{"formula": "gaseous InCl3(AsH3)⁻", "case": "doublet, in loosely held pieces, anion of: (arsine)trichloroindium", "xc": "ωB97X-D3(BJ)", "shortest indium–chlorine distance [Å]": 2.432, "interatomic distance d(In-As) [Å]": 3.697}
{"formula": "gaseous InCl2(OH)", "case": "name: dichloro(hydroxo)indium", "xc": "ωB97X-D3(BJ)", "shortest center-to-ligand In-Cl distance [Å]": 2.282, "longest In–Cl distance from the central atom to a ligand [Å]": 2.297, "interatomic distance d(In-O) [Å]": 1.958, "∠Cl–In–Cl [degrees]": 120, "∠Cl–In–O [degrees]": 120}